Calculated properties

crystal  case  theory  remark  log10(equilibrium coverage) of the molecularly adsorbed species at 250 °C, as a fraction of sites and with reactions neglected
amorphous SiO2 film surface with an areal OH density of 4.1/nm²  tetrakis(tert-butoxo)hafnium adsorbed on a full inhibitor layer of trimethoxy(propyl)silane (bound by Si(nPr)(OMe)3 + H* → SiC5H13O2* + CH4O; 2.8 per nm²), 1.45 nm² cell, gas at 10 Pa  transition-state theory on optB88-vdW//r²SCAN+rVV10  not checked against measurements; one patch of a glass that a learned potential made; the slab has a lower form; with estimated vibrations  -5.8